We ran HSE06 on monoclinic Ga12Al2CN13 (space group C2) (remark: doubtful: the run may have ended in a false, metastable or unconverged electronic or spin state) and found that its theoretical largest energy gap near the Fermi level is 2.495 eV and its largest on-site spin moment is 0.139 μB. When a (110) slab of tetragonal NbAlC (space group P4/nmm) (film 11.1 angstroms in thickness) is calculated with r2SCAN+rVV10, the specific surface energy is 1.48 J/m². We ran HSE06 on orthorhombic La5Ge2Te (space group Fmmm) and found that its average DOS within approximately ±0.4 eV of the Fermi level is 0.955 states/eV per atom. We ran r2SCAN on A15 V3Pd and found that its average DOS within approximately ±0.4 eV of the Fermi level is 1.280 states/eV per atom. We ran r2SCAN on TeO2 (space group Ima2) and found that its E_f is -1.02 eV/atom. Measurements on TeO2 (P41212) find a formation enthalpy of -77.58 kcal/mol (291 K). When As substituting for N in MnCN2 (space group R-3m) (1 in 16) is calculated with PBEsol, the ΔE_sub is 3.21 eV. When monoclinic PtAg2Cu5 (space group Cm) is calculated with OFR2, the average DOS within approximately ±0.4 eV of the Fermi level is 0.327 states/eV per atom. When monoclinic SrCuTaS4 (space group P21/m) is calculated with r2SCAN (remark: doubtful), the electron effective mass is 1.59 m_0.